Calculated properties

r2SCAN+rVV10 gives the reaction Si-C + HBr → Si-Br + H-C of one molecule with one Si-C bond in amorphous SiOCN (hydrogen content 11 at.%, cell composition Si40O40N18C10H14) (for cleavage of one typical 1.88 Å bond between the Si under attack (bound to 2 O, 1 N, 1 C) and the departing C (bound to 2 H, 2 Si, at 106°, 106° and 129° to that bond)) (remark: the glass is a bond-switching model; rough, as the saddle's unstable mode wasn't resolved) a zero-point energy correction to the transition-state energy relative to the free gas and the empty glass of 0.02 eV.

LAK ΔSCF on r2SCAN geometries gives a Ga atom (with a share of the trapped electrons; neighbours O at 1.88, 1.94 and 1.94 Å; nearest metal Ga at 2.41 Å; 3.41 Å from the defect) at interstitial H (charge -1; as a hydroxyl; nearest metals Ga at 2.4 Å, Ga at 2.5 Å, Ga at 2.7 Å, Ga at 3.3 Å and Ga at 3.3 Å) in amorphous Ga2O3 (remark: not checked against measurements; a learned potential made the glass; metals trap two of the electrons; includes a lasting rearrangement of the glass; without the cell's charged background, about 0.2 eV higher per unit of positive charge) a XPS chemical shift ΔE_b of the Ga 2p level relative to its mean in the defect-free film of -0.80 eV.

r2SCAN gives an O atom (bonded to 2 In and 2 Ga; 3.45 Å from the defect) at an O vacancy holding two H (charge 0; as two H on metals; the missing O was bonded to 3 Ga; nearest metals Ga at 1.9 Å, Ga at 2.3 Å, Ga at 2.7 Å, Ga at 3.0 Å and Ga at 3.3 Å) in non-crystalline In-Ga oxide of metal composition In:Ga = 1:2 (remark: such values missed their lab check; a learned potential made the glass; includes a lasting rearrangement of the glass) an oxygen-17 quadrupolar coupling C_Q of 2.53 MHz and an electric field gradient asymmetry parameter of 0.87.

r2SCAN+rVV10 predicts that the band of the antisymmetric Hf-Cl stretch of Cl bonded to Hf (one mode per cell) at the reacting site after the step HfCl4 → HfCl3* + Cl* on pristine InAs(110) (1.6 nm² supercell) (remark: noisy force constants; the product may have lower forms) has a harmonic wavenumber of 360 cm-1.

HSE06 gives V_{Zr}-Ta_{Hf} in ordered Hf0.5Zr0.5O2 in Pc (ordered phase of the alloy, minimum-energy defect configuration at each q) (remark: the supercell may bias an open shell's anisotropy; not checked against measurements) a minimum eigenvalue of the elastic dipole tensor P(q = -4), electron chemical potential at the VBM (positive for a defect that expands the host) of 1.8 eV, an intermediate principal double-force moment of the defect (elastic dipole, positive = expansive), charge -4, Fermi level at the top of the valence band of 17.3 eV and a largest eigenvalue of the defect force-dipole tensor at charge -4, with the Fermi level at the valence band edge (positive when the defect expands the lattice) of 18.6 eV.

HSE06 (relaxed in HSE06) predicts that interstitial H in amorphous In-Ga-Mg oxide (In:Ga:Mg = 1:1:1) (154-atom sample no. 3, Fermi level at the conduction band minimum, against ½H2) (remark: a learned potential made the glass; the activation energy is too high, to judge by measurements on In-Ga-Zn oxides) has a formation energy of the most stable site plus percolation barrier for migration, charge +1 of 0.90 eV.

optB88-vdW//rev-vdW-DF2 gives Ta(NH3)Cp(CO)4 adsorbed on N-terminated ε-TaN(10-11) (remark: the same calculation in rev-vdW-DF2 missed its lab check) a ΔE_f (vs. Ta(s), CH4(g), H2O(g), NH3(g), H2(g)) of 8.07 eV.

DD-r2SCAN predicts that V_{N}-Ti_{Si} in beta-Si3N4 (N site type: 3 × Si at mean 1.73 Å, spin polarization 0 μB at q = +3 and 1 μB at q = +2, metastable minimum used for q = +3) (remark: one charge is never the lowest (negative U); such barriers missed their lab check, and real ones can be far lower) has an E_b,p (classical, CC diagram, q = +2 before capture) of 0.08 eV and a Marcus barrier for valence-band hole capture by the +2 charge state of 0.04 eV.

ωB97M-V//ωB97X-D3(BJ) gives gaseous Mn(CO)2(N2) (name: dicarbonyl(dinitrogen)manganese) (remark: not checked against measurements) an AIE of 5.99 eV.

HSE06 gives the Hg_{Al} defect in alpha-Al2O3 in R-3c (charge 0, spin 1/2, about C1 symmetry, nucleus: O with 3 Al at 1.87 to 2.02 Å and 1 Hg at 2.20 Å, with the most spin) a ¹⁷O HFC principal value A_ii (lowest in magnitude) of -10.9 MHz, an intermediate-magnitude principal value of the ¹⁷O hyperfine tensor of -11.1 MHz, a ¹⁷O HFC principal value A_ii (greatest in magnitude) of -139 MHz and a core contribution to the ¹⁷O Fermi contact term of 35.9 MHz.

r2SCAN gives Pd at the coincidence boundary between Mo (110) and Ru (0001) (Γ = 1/1.05 atoms/nm², 15:16 interface supercell, twisted by 24.7°, Ru lattice strained 3% and 0.9%) (remark: this method missed its lab check; an idealized interface, with no sites tried inside the Ru) a Rice-Wang change in work of separation per solute atom, solute on the Mo fracture surface (negative if embrittling) of -0.61 eV and a ΔW_sep (solute on the Mo fracture surface) of -0.09 J m-2.

HSE06-D3(BJ)//r2SCAN+rVV10 with a ωB97M-V cluster correction gives the reaction CH2CH(CH3)2* → H* + CH2C(CH3)2(g) (β-hydride elimination; the group's β H atom goes to the Ge atom that bore the alkyl) at the two atoms of one dimer (Ge-CH2CH(CH3)2 and Ge-H) on otherwise H-terminated Ge(001)-(2×1) (surface cell area 2.56 nm²) (remark: not checked against measurements) an energy barrier of 3.31 eV and a barrier for the back reaction of the adsorbed products of 2.20 eV.